{"compound": "silicon", "system": "tin-nitrogen pair (Sn(Si)–N(i)), charge 0, spin 1/2, about Cs symmetry, nucleus: Si with 3 Si at 2.34 to 2.37 Å and 1 Sn at 2.64 Å, 5.77 Å from the atom with the most spin", "method": "r²SCAN on HSE06 geometries", "remark": "sensitive to the k-mesh; the isotropic part lacks core polarization", "Si-29 contact hyperfine constant [MHz]": -101, "axial component b of the ²⁹Si hyperfine tensor (A∥ = a + 2b) [MHz]": -8.93}
{"compound": "4H-SiC", "space_group": "P63mc", "system": "B on C's site next to B on Si's site, 4H polytype, charge -1, spin 1/2, on the hexagonal site of Si and the quasi-cubic site of C, about Cs symmetry, nucleus: Si with 4 C at 1.88 to 1.90 Å, 4.65 Å from the atom with the most spin, mean of 2 alike", "method": "HSE06", "remark": "the isotropic part lacks core polarization", "Si-29 contact hyperfine constant [MHz]": -22.1, "axial component b of the ²⁹Si hyperfine tensor (A∥ = a + 2b) [MHz]": -3.87}
{"compound": "zinc blende SiGe", "system": "copper atom occupying a silicon lattice site, an ordered alloy, charge -2, spin 1/2, about Cs symmetry, nucleus: Si with 4 Ge at 2.41 Å, 5.88 Å from the atom with the most spin, mean of 2 alike", "method": "PBEsol on HSE06 geometries", "remark": "the isotropic part lacks core polarization", "Si-29 contact hyperfine constant [MHz]": -23.1, "axial component b of the ²⁹Si hyperfine tensor (A∥ = a + 2b) [MHz]": -3.97}
{"compound": "beta-silicon nitride", "system": "gold atom occupying a silicon lattice site, charge 0, spin 1/2, about C1 symmetry, nucleus: Si with 4 N at 1.69 to 1.74 Å, 1.69 Å from the atom with the most spin, the higher in isotropic coupling's size of 2 such", "method": "HSE06", "remark": "the ground state is unsure; the isotropic part lacks core polarization", "Si-29 contact hyperfine constant [MHz]": 12.8, "axial component b of the ²⁹Si hyperfine tensor (A∥ = a + 2b) [MHz]": -1.55}
{"compound": "quartz (silicon dioxide)", "space_group": "P3221", "system": "platinum atom occupying a silicon lattice site, charge 0, spin 1, about C2 symmetry, nucleus: Si with 4 O at 1.61 to 1.63 Å, 3.17 Å from the atom with the most spin, mean of 2 alike", "method": "DD-PBE0 on HSE06 geometries", "remark": "the isotropic part lacks core polarization", "Si-29 contact hyperfine constant [MHz]": 6.02, "axial component b of the ²⁹Si hyperfine tensor (A∥ = a + 2b) [MHz]": -0.31}
{"compound": "sinoite (disilicon dinitride oxide)", "system": "carbon-vacancy pair (C(N)–v(O)), charge +2, spin 1/2, about C1 symmetry, nucleus: Si with 1 O at 1.62 Å, 2 N at 1.72 Å and 1 C at 1.81 Å, 1.81 Å from the atom with the most spin", "method": "HSE06", "remark": "the isotropic part lacks core polarization", "Si-29 contact hyperfine constant [MHz]": 35.7, "axial component b of the ²⁹Si hyperfine tensor (A∥ = a + 2b) [MHz]": -1.01}